Calculated properties

compound, case, theory, remark, result
"methylated amorphous SiO2 (a model of SiOCH), with 2.8 Si-CH3 and 1.4 OH per nm²", "reaction Ru(tmm)(CO)3 → Ru(tmm)(CO)2* + CO (Ru(tmm)(CO)3 = tricarbonyl(trimethylenemethane)ruthenium) at a full inhibitor layer of butyl(dimethylamino)dimethylsilane (bound by SiMe2(nBu)(NMe2) + H* → SiC6H15* + C2H7N; 0.7 per nm²), 1.45 nm² cell", rev-vdW-DF2//r²SCAN+rVV10, not checked against measurements; one patch of a glass that a learned potential made; the slab may have a lower form, reaction energy from the separated reactants to the adsorbed products 1.45 eV; energy of the separated products relative to the separated reactants 1.64 eV
reaction Ru(cymene)(chd)* + O* → Ru(cyclo[C(CH(CH3)2)CHCHC(CH2)CHCH])(chd)* + OH* on Ru(0001), "chd: 1,3-cyclohexadiene, cymene: p-cymene", RPBE//rev-vdW-DF2, this method puts whole depositions too far uphill, "energy change of the surface reaction, each species adsorbed on its own -1.08 eV"
the reaction Ru(acac)* → Ru(CH3C(O)CC(CH3)O)* + H* on Ru/Si-terminated CsCl-type RuSi(110), acac: acetylacetonate, RPBE//rev-vdW-DF2, this method puts whole depositions too far uphill, "energy change of the surface reaction, each species adsorbed on its own 0.83 eV"
BHCl2* → BHCl* + Cl* on Rh(211), -, r²SCAN+rVV10//rev-vdW-DF2, not checked against measurements; the slab's lower magnetic state isn't used, "energy change of the surface reaction, each species adsorbed on its own -1.19 eV"
elementary step *TaI → *Ta + *I on the Al-terminated (110) surface of Al3Ta, -, optB88-vdW//rev-vdW-DF2, this method puts whole depositions too far uphill, "energy change of the surface reaction, each species adsorbed on its own 0.66 eV"
reaction AlH(CH3CH(CH3)O)* → Al(CH3CH(CH3)O)* + H* on Al-terminated γ-TiAl(110), -, r²SCAN+rVV10//rev-vdW-DF2, this method puts whole depositions too far uphill; the slab's lower magnetic state isn't used, "energy change of the surface reaction, each species adsorbed on its own -0.08 eV"
decomposition of CNH2* to CNH* and H* on the Sc/Si-terminated (010) surface of ScSi indexed with c < a < b, -, rev-vdW-DF2, not checked against measurements; the program warned about an electronic state, "energy change of the surface reaction, each species adsorbed on its own -0.68 eV"
splitting of SiH2CH3* into co-products CH3* and SiH2* on the (111) face of nickel, -, r²SCAN+rVV10//rev-vdW-DF2, not checked against measurements, "energy change of the surface reaction, each species adsorbed on its own 0.47 eV"
AlN in non-crystalline form, "reaction Al-N + HBr → Al-Br + H-N of one molecule with one Al-N bond, one typical reaction site, bond length 1.9 Å, first shell of the attacked Al: 4 N, of the leaving N: 4 Al at 112°, 116° and 121° to the bond", rev-vdW-DF2 on r²SCAN+rVV10 geometries, the same calculation in r2SCAN+rVV10 missed its lab check on reaction energies; a learned potential made the glass; other bonds change too; the search is unsure in glasses with a metal; the molecule falls apart with no barrier; the attacked bond doesn't fully break, overall reaction energy from the free gas molecule and guest-free glass to the product (negative if downhill) 3.63 eV
the reaction MoCl* → Mo* + Cl* on Mo(111), -, optB88-vdW//rev-vdW-DF2, this method puts whole depositions too far uphill, "energy change of the surface reaction, each species adsorbed on its own 0.14 eV"
amorphous HfO2 with 6.7×10¹⁴ OH/cm², "reaction O-H* + MoO2Cl2 → O-MoO2Cl* + HCl at a full inhibitor layer of ethanol (bound by EtOH + OH* → C2H5O* + H2O; 5.9 per nm²), 1.19 nm² supercell", r²SCAN+rVV10, "not checked against measurements; a surface atom is drawn up, over an unknown barrier; one patch of a glass that a learned potential made; the separated products may be too high", energy of the separated products relative to the separated reactants 0.70 eV
amorphous porous organosilicate (SiCOH) with a 2:3 molar ratio of methyl groups to silicon (Si27C18O45H54 structural model), "reaction Si-CH3 + NH3 → Si-NH2 + CH4 of one molecule with one Si-CH3 bond, one bond chosen as representative, 1.84 Å long, coordination 3 O + 1 C at the attacked Si and 3 H + 1 Si at the leaving C, angles to the bond at that C 109°, 111°, 112°", r²SCAN+rVV10, this method missed its lab check on reaction energies; the glass is a bond-switching model, "reaction energy (relative to the gas-phase molecule and pristine glass, by-product in the gas phase, negative if exothermic) -0.67 eV"
bare Co(0001), "reaction HfCl4 → HfCl3* + Cl* at a full inhibitor layer of acetylacetone (enol) (bound by Hacac → C5H7O2* + ½ H2; 2.7 per nm²), less one molecule per cell,, 1.47 nm² cell", r²SCAN+rVV10, not checked against measurements, reaction energy from the separated reactants to the adsorbed products -1.88 eV
the reaction Ni(cyclo[C(CHCH3)CHCHCHCH])* → Ni* + cyclo[C(CHCH3)CHCHCHCH]* on Si-terminated NiSi2(111), -, rev-vdW-DF2, this method puts whole depositions too far uphill; a bond is so stretched that an adsorbate may be little more than its pieces, "energy change of the surface reaction, each species adsorbed on its own 0.05 eV"
*Ti(CH3)Cl → *Ti(CH3) + *Cl on Al3Ti(110) (Al-terminated), -, optB88-vdW//rev-vdW-DF2, this method puts whole depositions too far uphill, "energy change of the surface reaction, each species adsorbed on its own 0.87 eV"
"dissociation of adsorbed H2O into adsorbed OH and H on O-covered, Si-terminated tetragonal MoSi2(112) (7.3 O nm⁻²)", surface cell area 1.24 nm², rev-vdW-DF2, not checked against measurements; the surface itself rearranges; the layer rearranges into a lower form than its reference; the layer has a lower arrangement that the search missed; may include a further rebuilding of the surface, "energy change of the surface reaction, each species adsorbed on its own -1.31 eV"
"OH-terminated wz-CoO(0001), 5.7 bridge-bonded OH per nm², a model for cobalt's native oxide", "reaction pyridine → C5H4N* + H* (by C-H scission), 1.40 nm² supercell", rev-vdW-DF2//r²SCAN+rVV10, not checked against measurements; other bonds change too; this method nearly closes the oxide's gap, reaction energy from the separated reactants to the adsorbed products -0.85 eV
elementary step AlCl4* → AlCl3* + Cl* at the Al/Ir-terminated (110) surface of IrAl, -, optB88-vdW//rev-vdW-DF2, this method puts whole depositions too far uphill, "energy change of the surface reaction, each species adsorbed on its own -0.49 eV"
bare Cu(111), "reaction Hf(NMe2)4 → Hf(NMe2)3* + NMe2* (Hf(NMe2)4 = tetrakis(dimethylamido)hafnium) at a full inhibitor layer of methanethiol (bound by MeSH → CH3S* + ½ H2; 6.1 per nm²), 1.48 nm² cell", rev-vdW-DF2//r²SCAN+rVV10, "not checked against measurements; a product has no bond to the surface, and might desorb; a surface atom is drawn up, over an unknown barrier; other bonds change too", reaction energy from the separated reactants to the adsorbed products 1.12 eV
CHCHCCHCH* → CHCHC* + C2H2* on Ni-terminated δ-Ni2Si(100) (b < a < c), -, optB88-vdW//rev-vdW-DF2, not checked against measurements, "energy change of the surface reaction, each species adsorbed on its own 0.47 eV"
dissociation step *CH3NH → *CH3 + *NH on the (0001) facet of Ti5Si3 terminated by both Si and Ti, -, optB88-vdW//rev-vdW-DF2, not checked against measurements; the program warned about an electronic state, "energy change of the surface reaction, each species adsorbed on its own -1.96 eV"
amorphous Al2O3 with 7.2 OH per nm², "reaction [C4H10O3P]* + Mo(PhEt)2 → [C4H10O3P]Mo(PhEt)* + PhEt (Mo(PhEt)2 = bis(ethylbenzene)molybdenum) at a full inhibitor layer of butylphosphonic acid (bound by BuPO3H2 + OH* → PC4H10O3* + H2O; 5.4 per nm²), 1.11 nm² cell", HSE06-D3(BJ)//r²SCAN+rVV10, not checked against measurements; its electronic state is in doubt; one patch of a glass that a learned potential made; the reference layer relaxed to a lower form; the separated products may be too high; the slab has a lower form, energy of the separated products relative to the separated reactants 2.81 eV
the reaction Mo(CH3C(CH2)(CH3)N)* → Mo* + CH3C(CH2)(CH3)N* on Si-terminated Mo5Si3(110), -, rev-vdW-DF2, this method puts whole depositions too far uphill, "energy change of the surface reaction, each species adsorbed on its own 0.39 eV"
reaction cyclo[C(CH2CH3)CH2CH2CHCH]* → EtCpH* + H* on Ni/Si-terminated NiSi(111), EtCpH: 1-ethylcyclopentadiene, r²SCAN+rVV10//rev-vdW-DF2, not checked against measurements, "energy change of the surface reaction, each species adsorbed on its own 0.20 eV"
Si(111) with every top Si atom bearing a single H, "etch step (*Si)SiH2Cl → *SiH + SiHCl(g) (SiHCl leaving), 1.15 nm² surface cell", ωB97M-V//r²SCAN+rVV10, r2SCAN+rVV10 missed its lab check on desorption, overall reaction energy to the desorbed products 2.28 eV
dissociation of adsorbed SiHOCH(CH3)2 into adsorbed CH3CH(CH3)O and SiH on the Si-terminated C54 TiSi2(111) surface, -, r²SCAN+rVV10//rev-vdW-DF2, not checked against measurements, "energy change of the surface reaction, each species adsorbed on its own 0.21 eV"
clean Ge(001)-2×1, "reaction SiH2(g) → SiH2* (addition to dangling bonds; the Si atom bridges the two sites) at neighbouring atoms of two dimers in one row (bare Ge and bare Ge), 2.56 nm² cell", RPBE//r²SCAN+rVV10, not checked against measurements; a structure isn't fully relaxed, "energy of reaction, from isolated reactants to product -2.33 eV"
MgF2(110), "ligand transfer F* + Hhfac → hfac* + HF, which hands hfac to a top Mg atom (originally bonded to 5 F), 1.58 nm² cell", ωB97M-V//r²SCAN+rVV10, not checked against measurements; the product has a lower form, "net reaction energy including product desorption, relative to the separated reactants 0.13 eV"
"amorphous MoO3 with an OH density of 4.1 nm⁻², as a model of native Mo oxide", "reaction O-H* + Hf(NO3)4 → O-Hf(NO3)3* + HNO3, 1.46 nm² supercell", ωB97M-V//r²SCAN+rVV10, not checked against measurements; one patch of a glass that a learned potential made, reaction energy from the separated reactants to the adsorbed products -0.32 eV
the reaction Al(N(CH3)2)2F* → Al(N(CH3)2)2* + F* on Al/Rh-terminated RhAl(110), -, r²SCAN+rVV10//rev-vdW-DF2, this method puts whole depositions too far uphill, "energy change of the surface reaction, each species adsorbed on its own 0.88 eV"
elementary step AlH(CH3)Cl* → AlH(CH3)* + Cl* at the Al/Sc-terminated (111) surface of Al3Sc, -, RPBE//rev-vdW-DF2, this method puts whole depositions too far uphill, "energy change of the surface reaction, each species adsorbed on its own -0.25 eV"
amorphous SiBCN with 8% H (modelled as Si28B24N54C8H10), "reaction Si-N + H2O → Si-OH + H-N of one molecule with one Si-N bond, at one 1.72 Å bond picked as typical, with the attacked Si bonded to 3 N and 1 C, and the leaving N to 1 B and 2 Si at angles of 108° and 117° to the bond", r²SCAN on r²SCAN+rVV10 geometries, the same calculation in r2SCAN+rVV10 missed its lab check on reaction energies; the glass is a bond-switching model; other bonds change too; this glass's gap and easiest reactions may be those of defects; the attacked bond doesn't fully break, overall reaction energy from the free gas molecule and guest-free glass to the product (negative if downhill) 0.86 eV